Simulation summary

We ran r²SCAN ΔSCF on HSE06 geometries on a Ga atom (bonded to 3 N at 1.94 Å; 2.0 Å from the defect's centre; 1.0 Å into the Al0.25Ga0.75N from the interface at the N face (000-1) of GaN) at an N vacancy (charge +1; 1.6 Å into the Al0.25Ga0.75N from the interface at the N face (000-1) of GaN) in a stack of Al0.25Ga0.75N/GaN(0001) with the Al0.25Ga0.75N coherently strained to the substrate (remark: atoms' shifts narrowly missed their lab check; one small model of the interface; the alloy is an ordered stand-in; includes this model's interface dipole) and found that its core-level Ga 2p binding-energy shift (relative to the mean line inside the GaN without the defect) is 0.53 eV.
When HCOOH* → HCOO* + H* on Mo(110) already carrying 1.7 × 10¹⁴ C6H6/cm² (periodic surface cell of 1.75 square nanometres) is calculated with RPBE//rev-vdW-DF2 (remark: the clean surface's cell may differ in width), the energy of the transition state less that on the clean surface, both relative to the gas is 0.07 eV.
When AlSb (F-43m) with Cd on 6.25% of the Al sites (1.1×10²¹ cm⁻³) (periodic array of neutral dopants, at the undoped r2SCAN+rVV10 lattice, no spin-orbit coupling) is calculated with TASK on r²SCAN geometries (remark: not checked against measurements), the dopant scattering potential for holes (rms matrix element times cell volume, between states 0.72 Å⁻¹ apart and 0.22 eV from the band edge) is 130 eV Å³.
When the surface step Si3H8* → SiH3SiH2* + SiH3* on Si-terminated C54-TiSi2(111) with a preadsorbed I coverage of 5.9 nm⁻² (periodic surface cell of 1.36 square nanometres) is calculated with optB88-vdW//rev-vdW-DF2 (remark: the same calculation in rev-vdW-DF2 missed its lab check on clean surfaces' barriers; the layer has a lower arrangement that the search missed; the layer rearranges into a higher form than its reference, and a lower one may exist; it binds differently on the clean surface), the energy of the transition state less that on the clean surface, both relative to the gas is 1.29 eV.
We ran LDA on a parallel bilayer of CdI2-type ZnBr2 on ZrSe2 sliding from AbC AbC to AbC BcA stacking (sites labeled bottom to top, uppercase for anions and lowercase for cations, strained to the same lattice parameter) (remark: not checked against measurements; rough, as the gap is nearly or fully closed; the LDA lacks long-range dispersion) and found that its interlayer binding energy (in AbC AbC stacking) is 10.30 meV/Å².
We ran PBEsol on HSE06 geometries on the Sn_{Si}-As_{Si} associate in low quartz (SiO2) (charge 0, spin 1/2, about C1 symmetry, nucleus: O with 1 As at 1.74 Å and 1 Sn at 1.93 Å, 1.74 Å from the atom with the most spin) (remark: this charge is never the stable one) and found that its isotropic ¹⁷O hyperfine coupling a is -16.7 MHz, its axial ¹⁷O hyperfine coupling b (A∥ = a + 2b) is -6.17 MHz, its quadrupole coupling eQVzz/h of ¹⁷O is -7.55 MHz and its net spin on the atom (in its Voronoi cell) is 0.036 electrons.
We ran RPBE on the N–vacancy pair moving on the C sublattice in rock-salt TaC (space group Fm-3m) (path: the lowest for long-range travel) (remark: a rival form or path lies close; not checked against measurements) and found that its lowest principal value of the saddle's elastic dipole less the ground state's orientation average (positive if it expands the crystal) is 4.8 eV, its middle principal value of the saddle's elastic dipole less the ground state's orientation average (positive if it expands the crystal) is 10.3 eV and its highest principal value of the saddle's elastic dipole less the ground state's orientation average (positive if it expands the crystal) is 22.6 eV.
When an O atom (bonded to 1 In and 2 Zn; 3.66 Å from the defect) at interstitial H (charge +1; as a hydroxyl; nearest metals Zn at 2.6 Å, Ga at 2.8 Å, In at 2.8 Å, In at 2.8 Å and Ga at 2.9 Å) in amorphous In-Ga-Zn oxide (In:Ga:Zn = 2:1:3) is calculated with r²SCAN (remark: not checked against measurements; a learned potential made the glass; includes a lasting rearrangement of the glass; without the cell's charged background, about 0.2 eV higher per unit of positive charge; with the core hole its sign may differ), the initial-state O 1s binding-energy shift (relative to its element's mean in the defect-free film) is -0.67 eV and the initial-state O 1s binding-energy shift (relative to the same atom without the defect) is -0.10 eV.
We ran r²SCAN on the point defect Ag_{i} in trigonal YOF and found that its Bader charge of the Ag atom (defect charge +2) is 0.95 e, its Bader charge of the Ag atom (defect charge +1) is 0.63 e and its Bader charge of the Ag atom (defect charge -1) is -0.41 e.
We ran r²SCAN+rVV10 on the reaction Ga(C2H5)2* + F* + Zn(C2H5)2(g) → Ga(C2H5)3* + ZnF(C2H5)(g) at the added Ga atom (originally bonded to 6 F) on GaF3(01-12) plus one GaF3 unit (in-plane supercell area: 2.01 nm2) (remark: not checked against measurements; a state may be metastable) and found that its reaction energy of the ligand's uptake is 0.56 eV.
We ran r²SCAN on the point defect P_{O} in beta-Ga2O3 (4i Wyckoff site, 3 Ga neighbours, mean distance 1.87 Å) and found that its distance from the P atom to its nearest neighbour, O (charge +7) is 1.54 Å, its displacement of the P atom from the lattice site (charge +7) is 2.56 Å and its displacement of the P atom from the lattice site (charge +5) is 1.71 Å.
We ran RPBE//rev-vdW-DF2 on the surface reaction Al(C2H5)3I* → Al(C2H5)2I* + C2H5* on θ-phase CuAl2(101) (Al/Cu termination) (remark: this method puts whole depositions too far uphill; a bond is so stretched that an adsorbate may be little more than its pieces) and found that its reaction energy (each species adsorbed separately) is -0.70 eV.
We ran r²SCAN+rVV10 on a neutral As atom on N's site in clean AlN(0001)-(2×2) surface with Al adatoms (computational cell spanning 1.00 nm^2) (remark: this method missed its lab check; includes a rearrangement of the surface) and found that its segregation energy from the sixth atomic layer to the second atomic layer (negative if favourable) is -2.88 eV and its segregation energy from the sixth atomic layer to the fourth atomic layer (negative if favourable) is -0.73 eV.
When the bond scission of adsorbed SiH2(CH3)2 that gives SiH(CH3)2* and H* on nickel (111) is calculated with optB88-vdW//rev-vdW-DF2 (remark: the same calculation in rev-vdW-DF2 missed its lab check; it probably has a faster way to split; no saddle was found on the path), the energy of the proposed path's top above the adsorbed reactant is 0.00 eV and the energy of the proposed path's top relative to the gas-phase reactant is -0.41 eV.
We ran RPBE//rev-vdW-DF2 on SiFI2(ads) → SiFI(ads) + I(ads) on HfSi(210) (Si termination, b < c < a setting) (remark: not checked against measurements) and found that its reaction energy (each species adsorbed separately) is -0.09 eV.
When an N atom (bonded to 2 C and Sn, and to Hf of the surface; one of 2 alike) of intact adsorbed Sn(NMe2)4 on monoclinic HfO2 (-111) surface after fluorination (18.3 × 10¹⁴ F atoms/cm²) (θ = 0.76 nm⁻²) is calculated with PBEsol ΔSCF on r²SCAN+rVV10 geometries (remark: not checked against measurements; the surface is metastable, as it has a lower form; a bond of the surface opens), the core-level N 1s binding-energy shift (relative to N bonded to 2 C and Sn in gaseous Sn(NMe2)4) is 2.55 eV.
We ran ωB97M-V//ωB97X-D3(BJ) on the gas-phase dissociation Zr(OMe)4(OMe2) → Zr(OMe)4 + Me2O (remark: not checked against measurements) and found that its bond dissociation energy at 0 K is 0.46 eV.
When the removal of one surface atom as H2O(g) on m-WO3(001), initially bare, θ(HCl) = 5.5 nm⁻² (in-plane supercell area: 1.08 nm2) is calculated with HSE06//r²SCAN+rVV10 (remark: not checked against measurements; an upper bound), the removal energy (at the easiest site found, with any ligands taken from the surface) is 0.81 eV.
When the Sc_{Zr}-Ga_{Zr} associate in monoclinic ZrO2 (charge -1, spin 1/2, about C1 symmetry, nucleus: Zr with 7 O at 2.05 to 2.28 Å, 2.28 Å from the atom with the most spin) is calculated with r²SCAN on HSE06 geometries (remark: this charge is never the stable one; the isotropic part lacks core polarization; in a test radical the isotropic part was over 25% off the all-electron value), the axial ⁹¹Zr hyperfine coupling b (A∥ = a + 2b) is 0.62 MHz.
When one In adatom on freestanding perfect 1H-WSe2 monolayer with the in-plane lattice expanded by 4% biaxially is calculated with RPBE on r²SCAN+rVV10 geometries (remark: not checked against measurements), the barrier to pass through the sheet from where it lands is 4.09 eV.
When the C-F pair (interstitial C and F off-centre on a vacant Ir site) in Ir (space group Fm-3m) (108-site supercell, 1.33 Å apart, sharing 3 host neighbours, C beside 3 Ir, F beside 12 Ir) is calculated with r²SCAN (remark: not checked against measurements; may include binding to the vacancy beside F; the interaction reaches far, so further shells and periodic images may matter), the binding energy (positive if they attract) is 1.272 eV.
We ran HSE06 on the Sc_{Si}-Mg_{Si} associate in 4H-SiC (space group P63mc) (4H polytype, charge +1, spin 2, on the hexagonal site of Si and the quasi-cubic site of Si, about Cs symmetry, nucleus: C with 3 Si at 1.85 to 1.87 Å and 1 Mg at 2.12 Å, 5.84 Å from the atom with the most spin, mean of 2 alike) (remark: the ground state is unsure) and found that its principal ¹³C hyperfine value (smallest in size) is -0.99 MHz, its principal ¹³C hyperfine value (middle in size) is -1.66 MHz, its principal ¹³C hyperfine value (largest in size) is 33.0 MHz and its core-polarization part of the isotropic ¹³C hyperfine coupling is -13.8 MHz.
When Ru on In's site in InAl3As4 (space group P-43m) (an ordered alloy) is calculated with r²SCAN with HSE06 band edges, the zero phonon line (electron capture at charge +1) is 1.22 eV, the relaxation energy (electron capture at charge +1) is 0.19 eV, the mean phonon energy (electron capture at charge +1) is 29 meV, the lower bound on the Huang Rhys factor (electron capture at charge +1) is 6.5, the classical barrier to nonradiative capture (electron capture at charge +1) is 1.39 eV and the emission width at 300 K (electron capture at charge +1) is 0.24 eV.
When a freestanding (110) thin film (t = 0.7 nm) of Nb (space group Im-3m) (3 layers of atoms, upper face decorated with ordered nitrogen adatoms (6.4 nm⁻²), J ∥ [1-1-1], T = 300 K) is calculated with r²SCAN (remark: not checked against measurements), the ballistic conductance per width (Fermi level shifted by -0.2 eV) is 8.58 G₀/nm, the ballistic conductance per width (Fermi level shifted by -0.1 eV) is 8.74 G₀/nm, the ballistic conductance per width (Fermi level shifted by +0.1 eV) is 8.82 G₀/nm and the ballistic conductance per width (Fermi level shifted by +0.2 eV) is 9.55 G₀/nm.